AlZrSe [P4/nmm], at the lattice parameters of ZrGaSe
functional: r2SCAN+rVV10
near-Fermi-level density of states (DOS, window half-width ≈ 0.2 eV): 0.449 states/eV per atom

InYCu [P6₃/mmc]
functional: DFT-LDA
near-Fermi-level density of states (DOS, window half-width ≈ 0.2 eV): 0.646 states/eV per atom

Zn₂RhCa [R3m], at the lattice parameters of CaAgZn₂
functional: DFT (PBEsol)
near-Fermi-level density of states (DOS, window half-width ≈ 0.2 eV): 0.544 states/eV per atom
average Fermi velocity: 4.755 10⁵ m/s
polarization-averaged intraband plasma energy: 4.879 eV
intraband plasma frequency ω_p (E ∥ ab): 5.473 eV
c-axis Drude plasma frequency: 3.390 eV
ρ_0λ averaged over transport directions: 13.14 10⁻¹⁶ Ω m²

InZnAgLi [F4̄3m], at the lattice parameters of PdAgZnIn
functional: r2SCAN meta-GGA
near-Fermi-level density of states (DOS, window half-width ≈ 0.2 eV): 0.234 states/eV per atom
average Fermi velocity: 13.17 10⁵ m/s

BaGa4 [I4/mmm]
functional: HSE06 hybrid DFT
near-Fermi-level density of states (DOS, window half-width ≈ 0.2 eV): 0.231 states/eV per atom

Hf₃N [P6₃22]
functional: r2SCAN meta-GGA
near-Fermi-level density of states (DOS, window half-width ≈ 0.2 eV): 0.330 states/eV per atom

NiMgO₂ [I4₁/amd], ε_biax = -1% in the (001) plane
functional: AM05+SOC
remark: not the ground state
near-Fermi-level density of states (DOS, window half-width ≈ 0.2 eV): 0.418 states/eV per atom
maximum spin magnetic moment on a single atom: 1.088 μB
maximum magnitude of the site-projected orbital moment: 0.092 μB

CuSnGe2O6 [R3]
functional: r2SCAN meta-GGA
near-Fermi-level density of states (DOS, window half-width ≈ 0.2 eV): 0.263 states/eV per atom

Ti₂SiSn [I4̄m2]
functional: DFT-LDA
near-Fermi-level density of states (DOS, window half-width ≈ 0.2 eV): 0.750 states/eV per atom
average Fermi velocity: 3.193 10⁵ m/s

Co₂ZrCa [P4/mmm]
functional: r2SCAN meta-GGA
remark: doubtful
near-Fermi-level density of states (DOS, window half-width ≈ 0.2 eV): 0.619 states/eV per atom
average Fermi velocity: 3.931 10⁵ m/s

Ti₃Si [Pm3̄n], at the lattice parameters of V₃Si
functional: DFT-LDA
near-Fermi-level density of states (DOS, window half-width ≈ 0.2 eV): 1.139 states/eV per atom

manganese aluminum [P4/mmm]
functional: r2SCAN meta-GGA
near-Fermi-level density of states (DOS, window half-width ≈ 0.2 eV): 0.513 states/eV per atom
average Fermi velocity: 5.481 10⁵ m/s
spin polarization near the Fermi level: -40.03 %
maximum spin magnetic moment on a single atom: 3.359 μB
observed: MnAl (τ, P4/mmm): ordered moment 1.94 μB (for Mn)

CoFe₇ [Im3̄m]
functional: WC
near-Fermi-level density of states (DOS, window half-width ≈ 0.2 eV): 0.827 states/eV per atom
spin polarization near the Fermi level: 31.89 %
maximum spin magnetic moment on a single atom: 2.456 μB

AlZrSc₂C [P4/mmm]
functional: r2SCAN+SOC
near-Fermi-level density of states (DOS, window half-width ≈ 0.2 eV): 0.379 states/eV per atom

Ta₄Nb [I4/mmm], at the lattice parameters of NbW₄
functional: r2SCAN meta-GGA
near-Fermi-level density of states (DOS, window half-width ≈ 0.2 eV): 1.153 states/eV per atom
polarization-averaged intraband plasma energy: 9.117 eV
intraband plasma frequency ω_p (E ∥ ab): 9.362 eV
c-axis Drude plasma frequency: 8.608 eV
ρ_0λ averaged over transport directions: 4.256 10⁻¹⁶ Ω m²
basal-plane ρλ: 4.038 10⁻¹⁶ Ω m²

AgRh₂Y₃ [P4/mmm]
functional: r2SCAN meta-GGA
remark: doubtful
near-Fermi-level density of states (DOS, window half-width ≈ 0.2 eV): 0.707 states/eV per atom